DFT results

r²SCAN predicts that La2MnRh4Ge3 [P-4m2] (remark: not the ground state) has a cell length a of 4.212 Å and a c of 10.50 Å.

r2SCAN+SOC predicts that the (11-20) facet of ordered LaCuGe0.5Sn0.5 [P-6m2] (thickness t = 8.8 Å) (remark: doubtful: it includes the strain energy of another functional's geometry) has an E_surf of 1.23 J/m2.

HISS predicts that Ga replacing Si (site 3 of 5) in Sn6GeSi5 [Pm] (1/10 substitution) has an electronic DOS in a window of about ±0.4 eV centered on the Fermi energy of 0.140 states/eV per atom.

MACE-MPA-0+D3(BJ) (machine-learned potential) predicts that the (001) facet of KAl2NbO6 [C2/c] (thickness t = 8.5 Å) has an E_surf of 1.17 J/m2.

GGA-PBEsol gives a neutral Si monovacancy (site 2 of 4) in SnSi4C [Imm2] (30-atom host supercell, chemical potentials taken from the elemental phases) an E_f of -0.42 eV.

rVV10 gives a two-dimensional (2D) nanosheet of CaMgP2Se6 [R3] (layer count 2) a conduction band minimum below the vacuum level of 4.29 eV.

mBEEF predicts that a slab cut parallel to the (110) plane of Sc5GeS4 (~12 Å thick ({210} of the parent cubic lattice), outermost Sc replaced by Y) has a WF of 2.25 eV.

PET-OMat-S (machine-learned potential) gives ordered Hf2Al0.25Ga0.75N [R-3m] an enthalpy of formation of -1.10 eV atom⁻¹.